Calculations on tungsten substituting for lutetium (W_Lu) in zircon-type LuO4V (W doping level: 16.7%) with r2SCAN yield a cell parameter a of 6.943 Å, a unit-cell edge length c of 6.217 Å, an average of the 8 shortest interatomic distances from the doping site of 2.109 Å and a relative change in mean atomic volume of -2.045 %.
Calculations on Mg3Ir3ZnGa2 in P-62m with r2SCAN yield a cell parameter a of 7.289 Å and a unit-cell edge length c of 2.878 Å.
With r2SCAN, we obtain for lead substituting for gallium (Pb_Ga) (site 1 of 2) in orthorhombic Al2Ga3N5 in Imm2, No. 44 (site fraction 1/15) a cell parameter a of 3.166 Å, a cell length b of 15.87 Å, a unit-cell edge length c of 4.476 Å, an average of the 4 shortest interatomic distances from the doping site of 2.242 Å and a relative change in mean atomic volume of 2.358 %.
With r2SCAN, we obtain for trigonal Cd2S2SeSn in P3m1, No. 156 a cell parameter a of 3.998 Å and a unit-cell edge length c of 9.780 Å.